1. Pt adatoms on the Si-terminated (011) surface of PtSi (axes b < a < c), 1.58 nm² cell: RPBE//rev-vdW-DF2 (remark: not checked against measurements; the surface itself rearranges; at best metastable in rev-vdW-DF2; lies above a mixture of thinner and denser layers in rev-vdW-DF2) ΔEf per adsorbate at 5.1 nm^-2 vs. Pt(s), mean 0.00 eV
2. adsorbed CH3C on the (110) surface of molybdenum, 1.12 nm² cell: rev-vdW-DF2 ΔEf per adsorbate at 0.9 nm^-2 vs. CH4(g) and H2(g), mean 0.72 eV, ΔEf per adsorbate at 1.8 nm^-2 vs. CH4(g) and H2(g), mean 0.70 eV, ΔEf per adsorbate at 3.6 nm^-2 vs. CH4(g) and H2(g), mean 0.69 eV, ΔEf per adsorbate at 5.3 nm^-2 vs. CH4(g) and H2(g), mean 0.82 eV, ΔEf per adsorbate at 7.1 nm^-2 vs. CH4(g) and H2(g), mean 0.90 eV, ΔEf per adsorbate at 8.0 nm^-2 vs. CH4(g) and H2(g), mean 1.03 eV
3. an adlayer of CHC on Al/Co-terminated CoAl(110), 0.91 nm² cell: optB88-vdW//rev-vdW-DF2 (remark: not checked against measurements; at best metastable in rev-vdW-DF2) ΔEf per adsorbate at 9.9 nm^-2 vs. CH4(g) and H2(g), mean 3.48 eV
4. adlayer of CN on Al-terminated γ-TiAl(110), 1.37 nm² cell: optB88-vdW//rev-vdW-DF2 (remark: not checked against measurements; the surface itself rearranges; at best metastable in rev-vdW-DF2; may be far too high, as forms that rebuild the surface were set aside) Ē_f per adsorbate (θ = 14.6 nm⁻², zero of energy: CH4(g), NH3(g), H2(g)) 1.38 eV
5. an adlayer of atomic C on Co(0001), 0.85 nm² cell: rev-vdW-DF2 (remark: not checked against measurements; the surface itself rearranges; lies above a mixture of thinner and denser layers in rev-vdW-DF2) ΔEf per adsorbate at 7.1 nm^-2 vs. CH4(g) and H2(g), mean 1.76 eV, ΔEf per adsorbate at 9.4 nm^-2 vs. CH4(g) and H2(g), mean 1.69 eV
6. Ru(0001) with an adlayer of F atoms, 1.02 nm² cell: optB88-vdW//rev-vdW-DF2 integral formation energy per adsorbate at 1.0 nm⁻², referred to gaseous F2 -3.14 eV, integral formation energy per adsorbate at 3.9 nm⁻², referred to gaseous F2 -3.13 eV, integral formation energy per adsorbate at 5.9 nm⁻², referred to gaseous F2 -3.13 eV, integral formation energy per adsorbate at 7.9 nm⁻², referred to gaseous F2 -3.10 eV, integral formation energy per adsorbate at 9.8 nm⁻², referred to gaseous F2 -3.02 eV, integral formation energy per adsorbate at 11.8 nm⁻², referred to gaseous F2 -2.95 eV
7. cyclopentadienyl adsorbates on the Al/Ni-terminated NiAl(110) surface, 1.64 nm² cell: optB88-vdW//rev-vdW-DF2 (remark: not checked against measurements) ΔEf per adsorbate at 5.5 nm^-2 vs. CH4(g) and H2(g), mean 6.32 eV
8. an adlayer of Cp on Si-terminated C49-TiSi2(021) (axes a < c < b), 1.36 nm² cell: rev-vdW-DF2 (remark: not checked against measurements) ΔEf per adsorbate at 0.7 nm^-2 vs. CH4(g) and H2(g), mean 5.28 eV, ΔEf per adsorbate at 1.5 nm^-2 vs. CH4(g) and H2(g), mean 5.30 eV, ΔEf per adsorbate at 2.2 nm^-2 vs. CH4(g) and H2(g), mean 5.37 eV, ΔEf per adsorbate at 2.9 nm^-2 vs. CH4(g) and H2(g), mean 5.40 eV, ΔEf per adsorbate at 4.4 nm^-2 vs. CH4(g) and H2(g), mean 5.64 eV, ΔEf per adsorbate at 5.2 nm^-2 vs. CH4(g) and H2(g), mean 5.89 eV
9. adsorbed CH3C on the (211) surface of rhodium, 1.07 nm² cell: RPBE//rev-vdW-DF2 ΔEf per adsorbate at 9.4 nm^-2 vs. CH4(g) and H2(g), mean 2.40 eV, ΔEf per adsorbate at 11.2 nm^-2 vs. CH4(g) and H2(g), mean 2.78 eV
10. an adlayer of atomic H on Al/Rh-terminated RhAl(110), 1.01 nm² cell: r2SCAN+rVV10//rev-vdW-DF2 (remark: not checked against measurements) integral formation energy per adsorbate at 15.8 nm⁻², referred to gaseous H2 -0.37 eV, integral formation energy per adsorbate at 17.8 nm⁻², referred to gaseous H2 -0.27 eV, integral formation energy per adsorbate at 21.8 nm⁻², referred to gaseous H2 -0.12 eV, integral formation energy per adsorbate at 23.7 nm⁻², referred to gaseous H2 -0.07 eV
11. layer of adsorbed (CH3)3CN on silicon-terminated Mo3Si (110), 1.35 nm² cell: rev-vdW-DF2 (remark: not checked against measurements) Ē_f per adsorbate (θ = 0.7 nm⁻², zero of energy: CH4(g), NH3(g), H2(g)) 1.81 eV, Ē_f per adsorbate (θ = 1.5 nm⁻², zero of energy: CH4(g), NH3(g), H2(g)) 1.80 eV, Ē_f per adsorbate (θ = 2.2 nm⁻², zero of energy: CH4(g), NH3(g), H2(g)) 1.80 eV, Ē_f per adsorbate (θ = 3.0 nm⁻², zero of energy: CH4(g), NH3(g), H2(g)) 1.95 eV, Ē_f per adsorbate (θ = 3.7 nm⁻², zero of energy: CH4(g), NH3(g), H2(g)) 2.42 eV
12. an adlayer of atomic Br on Al-terminated Al3Ti(110), 1.4 nm² cell: RPBE//rev-vdW-DF2 (remark: not checked against measurements; the surface itself rearranges; may be far too high, as forms that rebuild the surface were set aside) integral formation energy per adsorbate at 8.6 nm⁻², referred to gaseous Br2 -1.34 eV, integral formation energy per adsorbate at 10.0 nm⁻², referred to gaseous Br2 -1.16 eV
13. H-covered NiSi2(111) surface with Si termination (atomic H adlayer), 1.15 nm² cell: RPBE//rev-vdW-DF2 (remark: not checked against measurements) integral formation energy per adsorbate at 0.9 nm⁻², referred to gaseous H2 -0.22 eV, integral formation energy per adsorbate at 2.6 nm⁻², referred to gaseous H2 -0.20 eV, integral formation energy per adsorbate at 5.2 nm⁻², referred to gaseous H2 -0.18 eV, integral formation energy per adsorbate at 7.8 nm⁻², referred to gaseous H2 -0.17 eV, integral formation energy per adsorbate at 10.4 nm⁻², referred to gaseous H2 -0.08 eV, integral formation energy per adsorbate at 13.0 nm⁻², referred to gaseous H2 -0.01 eV
14. an adlayer of Cp on Si-terminated tetragonal WSi2(112), 1.66 nm² cell: RPBE//rev-vdW-DF2 (remark: not checked against measurements) ΔEf per adsorbate at 4.2 nm^-2 vs. CH4(g) and H2(g), mean 6.69 eV, ΔEf per adsorbate at 4.8 nm^-2 vs. CH4(g) and H2(g), mean 6.90 eV
15. overlayer of SiH3 on Si-terminated TiSi(210) (b < c < a setting), 0.97 nm² cell: optB88-vdW//rev-vdW-DF2 (remark: not checked against measurements; at best metastable in rev-vdW-DF2) ΔEf per adsorbate at 7.2 nm^-2 vs. SiH4(g) and H2(g), mean -0.52 eV
16. layer of adsorbed CHC on silicon-terminated NbSi2 (10-12), 1.53 nm² cell: optB88-vdW//rev-vdW-DF2 (remark: not checked against measurements; the surface itself rearranges; at best metastable in rev-vdW-DF2; lies above a mixture of thinner and denser layers in rev-vdW-DF2) ΔEf per adsorbate at 11.7 nm^-2 vs. CH4(g) and H2(g), mean 3.33 eV
17. adsorbed CH3C on the Hf/N-terminated (100) surface of HfN, 1.03 nm² cell: RPBE//rev-vdW-DF2 (remark: not checked against measurements; the program warned about an electronic state) ΔEf per adsorbate at 6.8 nm^-2 vs. CH4(g) and H2(g), mean 3.68 eV, ΔEf per adsorbate at 7.8 nm^-2 vs. CH4(g) and H2(g), mean 3.80 eV, ΔEf per adsorbate at 8.8 nm^-2 vs. CH4(g) and H2(g), mean 3.92 eV, ΔEf per adsorbate at 9.7 nm^-2 vs. CH4(g) and H2(g), mean 4.11 eV
18. adlayer of Cp on Si-terminated tetragonal MoSi2(112), 1.65 nm² cell: optB88-vdW//rev-vdW-DF2 (remark: not checked against measurements) ΔEf per adsorbate at 4.2 nm^-2 vs. CH4(g) and H2(g), mean 5.20 eV, ΔEf per adsorbate at 4.8 nm^-2 vs. CH4(g) and H2(g), mean 5.36 eV
19. adsorbed CH on the Ni/Si-terminated (111) surface of NiSi, 1.16 nm² cell: rev-vdW-DF2 (remark: not checked against measurements; the surface itself rearranges; lies above a mixture of thinner and denser layers in rev-vdW-DF2) ΔEf per adsorbate at 8.6 nm^-2 vs. CH4(g) and H2(g), mean 1.31 eV
20. Ti5Si3(0001) slab with Si/Ti termination and an adsorbed layer of Si atoms, 1.44 nm² cell: r2SCAN+rVV10//rev-vdW-DF2 (remark: not checked against measurements; lies above a mixture of thinner and denser layers in rev-vdW-DF2; run without spin, with rev-vdW-DF2's change with spin added; the program warned about an electronic state) ΔEf per adsorbate at 8.3 nm^-2 vs. SiH4(g) and H2(g), mean -0.25 eV, ΔEf per adsorbate at 10.4 nm^-2 vs. SiH4(g) and H2(g), mean -0.24 eV, ΔEf per adsorbate at 12.5 nm^-2 vs. SiH4(g) and H2(g), mean -0.23 eV
21. Br-covered TaSi2(10-12) surface with Si termination (atomic Br adlayer), 1.53 nm² cell: rev-vdW-DF2 (remark: not checked against measurements) integral formation energy per adsorbate at 0.7 nm⁻², referred to gaseous Br2 -1.92 eV, integral formation energy per adsorbate at 2.6 nm⁻², referred to gaseous Br2 -1.93 eV, integral formation energy per adsorbate at 3.9 nm⁻², referred to gaseous Br2 -1.90 eV, integral formation energy per adsorbate at 5.2 nm⁻², referred to gaseous Br2 -1.89 eV, integral formation energy per adsorbate at 6.5 nm⁻², referred to gaseous Br2 -1.80 eV
22. overlayer of NH2 on Si-terminated HfSi(210) (b < c < a setting), 1.07 nm² cell: optB88-vdW//rev-vdW-DF2 (remark: not checked against measurements; the surface itself rearranges; at best metastable in rev-vdW-DF2) ΔEf per adsorbate at 13.1 nm^-2 vs. NH3(g) and H2(g), mean -0.33 eV
23. an adlayer of atomic Al on Al-terminated θ-CuAl2(001), 1.46 nm² cell: RPBE//rev-vdW-DF2 (remark: not checked against measurements) ΔEf per adsorbate at 0.7 nm^-2 vs. Al(s), mean 0.04 eV, ΔEf per adsorbate at 10.9 nm^-2 vs. Al(s), mean 0.01 eV, ΔEf per adsorbate at 13.7 nm^-2 vs. Al(s), mean 0.01 eV, ΔEf per adsorbate at 14.4 nm^-2 vs. Al(s), mean 0.01 eV, ΔEf per adsorbate at 15.1 nm^-2 vs. Al(s), mean 0.02 eV, ΔEf per adsorbate at 15.7 nm^-2 vs. Al(s), mean 0.03 eV
24. surface-bound SiH3 on the mixed Ru/Si-terminated (110) plane of RuSi with the CsCl crystal structure, 0.97 nm² cell: RPBE//rev-vdW-DF2 (remark: not checked against measurements) ΔEf per adsorbate at 1.0 nm^-2 vs. SiH4(g) and H2(g), mean -0.82 eV, ΔEf per adsorbate at 2.1 nm^-2 vs. SiH4(g) and H2(g), mean -0.79 eV, ΔEf per adsorbate at 3.1 nm^-2 vs. SiH4(g) and H2(g), mean -0.76 eV, ΔEf per adsorbate at 4.1 nm^-2 vs. SiH4(g) and H2(g), mean -0.76 eV, ΔEf per adsorbate at 5.1 nm^-2 vs. SiH4(g) and H2(g), mean -0.57 eV, ΔEf per adsorbate at 6.2 nm^-2 vs. SiH4(g) and H2(g), mean -0.45 eV
25. Zr* adlayer on Si-terminated ZrSi2(021) (cell axes c < a < b), 0.92 nm² cell: optB88-vdW//rev-vdW-DF2 (remark: not checked against measurements; at best metastable in rev-vdW-DF2; lies above a mixture of thinner and denser layers in rev-vdW-DF2) ΔEf per adsorbate at 2.2 nm^-2 vs. Zr(s), mean -0.20 eV
26. layer of adsorbed N(CH3)2 on silicon-terminated CoSi2 (111), 1.12 nm² cell: rev-vdW-DF2 (remark: not checked against measurements; the surface itself rearranges; a forced packing, past saturation) Ē_f per adsorbate (θ = 8.1 nm⁻², zero of energy: CH4(g), NH3(g), H2(g)) 3.01 eV
27. an adlayer of (CH3)3CN on Si-terminated Mo5Si3(110), 1.68 nm² cell: r2SCAN+rVV10//rev-vdW-DF2 (remark: not checked against measurements; at best metastable in rev-vdW-DF2; a forced packing, past saturation; may be far too high, as forms that rebuild the surface were set aside) Ē_f per adsorbate (θ = 6.0 nm⁻², zero of energy: CH4(g), NH3(g), H2(g)) 4.67 eV
28. adsorbed NH on the (211) surface of iridium, 1.09 nm² cell: optB88-vdW//rev-vdW-DF2 ΔEf per adsorbate at 0.9 nm^-2 vs. NH3(g) and H2(g), mean -0.43 eV, ΔEf per adsorbate at 3.7 nm^-2 vs. NH3(g) and H2(g), mean -0.19 eV, ΔEf per adsorbate at 5.5 nm^-2 vs. NH3(g) and H2(g), mean 0.01 eV, ΔEf per adsorbate at 7.3 nm^-2 vs. NH3(g) and H2(g), mean 0.17 eV, ΔEf per adsorbate at 9.1 nm^-2 vs. NH3(g) and H2(g), mean 0.30 eV, ΔEf per adsorbate at 11.0 nm^-2 vs. NH3(g) and H2(g), mean 0.39 eV
29. adsorbed NH on the (110) surface of tungsten, 1.14 nm² cell: RPBE//rev-vdW-DF2 (remark: the surface itself rearranges; a forced packing, past saturation) ΔEf per adsorbate at 14.9 nm^-2 vs. NH3(g) and H2(g), mean -0.47 eV, ΔEf per adsorbate at 15.8 nm^-2 vs. NH3(g) and H2(g), mean -0.28 eV
30. NH(ads) layer on ScSi(010) (Sc/Si-term., c < a < b), 1.16 nm² cell: rev-vdW-DF2 (remark: not checked against measurements; lies above a mixture of thinner and denser layers in rev-vdW-DF2) ΔEf per adsorbate at 6.9 nm^-2 vs. NH3(g) and H2(g), mean -0.62 eV, ΔEf per adsorbate at 12.0 nm^-2 vs. NH3(g) and H2(g), mean -0.49 eV
31. adlayer of TiCp on N/Ti-terminated TiN(100), 1.34 nm² cell: r2SCAN+rVV10//rev-vdW-DF2 (remark: not checked against measurements; at best metastable in rev-vdW-DF2) average formation energy per adsorbate at a coverage of 4.5 nm⁻², relative to bulk Ti and gas-phase CH4 and H2 5.19 eV
32. adsorption layer of CH3O on the (10-11) facet of epsilon-phase TaN with nitrogen termination, 1.12 nm² cell: rev-vdW-DF2 (remark: not checked against measurements; the surface itself rearranges; a forced packing, past saturation) Ē_f per adsorbate (θ = 11.6 nm⁻², zero of energy: CH4(g), H2O(g), H2(g)) 0.05 eV, Ē_f per adsorbate (θ = 12.5 nm⁻², zero of energy: CH4(g), H2O(g), H2(g)) 0.32 eV